| formula | system | method | remark | Y Bader charge (ground state) [e] | atoms-in-molecules (AIM) charge on Y with the core vacancy present and its charge counted [e] |
|---|---|---|---|---|---|
| surface-fluorinated bixbyite Y₂O₃(111) (3.1 F_br/nm²) | surface Y atom (bonded to 5 O, and to Cl of the adsorbate; 1.4 Å below the adsorbate-free surface's top heavy atom) beside reacted MoO2Cl2 (split into ClMoO2 (on O and Y) and Cl (on Y)), at a coverage of 0.52/nm² | r²SCAN on r²SCAN+rVV10 geometries | other products may be lower | 2.22 | 2.52 |